formula	system	theory	remark	O 1s XPS binding energy shift (initial-state approximation) referenced to the mean of all O sites in the defect-free film [eV]	initial-state O 1s core-level binding energy shift relative to the same atom in the defect-free structure [eV]
underdense amorphous InGaZnO₄ of density 5.24 g/cm³	O atom (bonded to 2 Ga; 2.74 Å from the defect) at an O vacancy (charge +2; the missing O was bonded to 1 In, 1 Ga and 1 Zn; nearest metals In at 2.2 Å, Zn at 2.7 Å, Ga at 2.8 Å, Zn at 3.0 Å and Zn at 3.2 Å)	r2SCAN meta-GGA	not checked against measurements; a learned potential made the glass; without the cell's charged background, about 0.2 eV higher per unit of positive charge; with the core hole its sign may differ	-0.35	0.37